DFT results

r²SCAN+rVV10 with HSE06 band edges run on MgS(100) [Fm-3m] with a TiTe2(0001) [P-3m1] overlayer (remark: this method failed a lab check: a barrier's change between two metals on one substrate) finished: barrier height Φ_Bn = 2.76 eV, barrier height Φ_Bp = 1.08 eV
r²SCAN+rVV10 with HSE06 band edges run on Pr2O2S(0001) [P-3m1] with a Pt(111) [Fm-3m] overlayer, fit 4 (remark: this method failed a lab check: a barrier's change between two metals on one substrate; 4f levels left out) finished: barrier height Φ_Bn = 2.25 eV, barrier height Φ_Bp = 1.63 eV
r²SCAN+rVV10 with HSE06 band edges run on Zr(0001)/1L-MoSe2 junction (remark: the sheet didn't stay whole; this method failed a lab check: a barrier's change between two contacts, against spectra) finished: barrier height Φ_Bn = 0.684 eV, barrier height Φ_Bp = 1.12 eV
r²SCAN+rVV10 with HSE06 band edges run on Fm-3m La(111) on R-3c Al2O3(0001), fit 2 (remark: this method failed a lab check: a barrier's change between two metals on one substrate) finished: barrier height Φ_Bn = 3.46 eV, barrier height Φ_Bp = 4.74 eV
r²SCAN+rVV10 with HSE06 band edges run on NdS2(100) [P21/c] with a NdTe(100) [Fm-3m] overlayer (remark: this method failed a lab check: a barrier's change between two metals on one substrate; 4f levels left out) finished: barrier height Φ_Bn = -0.531 eV, barrier height Φ_Bp = 1.55 eV
r²SCAN+rVV10 with HSE06 band edges run on Fm-3m NbN(100) on Pnma CaSc2O4(001) (remark: this method failed a lab check: a barrier's change between two metals on one substrate) finished: barrier height Φ_Bn = 1.00 eV, barrier height Φ_Bp = 4.19 eV
r²SCAN+rVV10 with HSE06 band edges run on Si(111) [Fd-3m] with a NbSe2(0001) [P63/mmc] overlayer (remark: this method failed a lab check: a barrier's change between two metals on one substrate) finished: barrier height Φ_Bn = 0.187 eV, barrier height Φ_Bp = 0.929 eV
r²SCAN+rVV10 with HSE06 band edges run on SnF4(001) [I4/mmm] with a FeAl3Si2(001) [Pbcn] overlayer (remark: this method failed a lab check: a barrier's change between two metals on one substrate) finished: barrier height Φ_Bn = 0.256 eV, barrier height Φ_Bp = 5.29 eV